{"compound": "SrCu", "space_group": "R-3m", "method": "optB88-vdW", "density of states within about 0.2 eV of the Fermi level [states/eV per atom]": 0.546, "mean Fermi velocity [10⁵ m/s]": 4.960}
{"compound": "calcium tin telluride (Ca4SnTe5)", "space_group": "I4/mmm", "method": "MACE-MPA-0 (machine-learned potential)", "elastic constant C44 [GPa]": 16.88, "Poisson's ratio (Hill average)": 0.234, "longitudinal speed of sound in a polycrystal [km/s]": 3.799, "transverse speed of sound in a polycrystal [km/s]": 2.240, "elastic Debye temperature [K]": 230.5}
{"compound": "ZrSn2SSe5", "space_group": "P3m1", "method": "mBEEF", "mean electron effective mass [m_e]": 0.48}
{"compound": "LiRhSe2", "space_group": "P-3m1", "method": "GGA-PBEsol", "elastic Debye temperature [K]": 303.3}
{"compound": "CsKRb2Mg4P4", "space_group": "I4mm", "method": "GGA-PBEsol", "elastic Debye temperature [K]": 281.3}
{"compound": "intermetallic TaNbWMo", "space_group": "I4/mmm", "system": "-1% isotropic strain within the (001) plane", "method": "HSE", "calculated band gap [eV]": 0.0}
{"compound": "silver bismuth selenide (Ag3BiSe4)", "space_group": "P-43m", "method": "SevenNet-l3i5 (machine-learned potential)", "shear modulus (Hill average) [GPa]": 6.95, "Young's modulus (Hill average) [GPa]": 19.69, "elastic constant C11 [GPa]": 45.46, "elastic constant C12 [GPa]": 36.38, "elastic constant C44 [GPa]": 9.24, "Poisson's ratio (Hill average)": 0.417}
{"compound": "CdV4GaC2", "space_group": "P-6m2", "method": "GGA-PBEsol", "phonon-limited resistivity at 300 K [μΩ cm]": 34}
{"compound": "erbium lutetium vanadium oxide (ErLuV2O8)", "space_group": "I-4", "method": "r²SCAN", "net magnetic moment [μB/atom]": 0.2}
{"compound": "Hf4AsSnN2", "space_group": "P-6m2", "system": "keeping the Hf4AuSnN2 lattice", "method": "HISS", "calculated band gap [eV]": 0.0}
{"compound": "intermetallic CaMgPd6", "space_group": "P4/mmm", "method": "GGA-PBEsol", "density of states within about 0.2 eV of the Fermi level [states/eV per atom]": 0.927, "shear modulus (Hill average) [GPa]": 42.65, "Young's modulus (Hill average) [GPa]": 115.6, "elastic constant C11 [GPa]": 163.7, "elastic constant C12 [GPa]": 116.6, "elastic constant C13 [GPa]": 117.8}
{"compound": "AlB4N5", "space_group": "R3m", "system": "-0.5% isotropic strain within the (0001) plane", "method": "GGA-PBEsol", "energy relative to the unstrained cell [meV/atom]": 0.960, "mean in-plane stress, positive in tension [GPa]": -4.173}
{"compound": "Sr2Mg4Pt2SnPb", "space_group": "Amm2", "method": "PET-MAD-S 1.6 (machine-learned potential)", "formation energy [eV/atom]": -0.7}
{"compound": "KRb3Br3ClF4", "space_group": "Amm2", "method": "GGA-PBEsol", "mean electronic relative permittivity": 2.794, "long-wavelength refractive index (mean over directions)": 1.671}
{"compound": "mercury zinc sulfide (HgZnS2)", "space_group": "Pna2_1", "method": "GGA-PBEsol", "lowest optical phonon at the zone centre (negative if imaginary) [cm⁻¹]": 31.11}
{"compound": "Zn3CdO2S2", "space_group": "C2", "method": "SevenNet-0 (machine-learned potential)", "formation energy [eV/atom]": -1.0}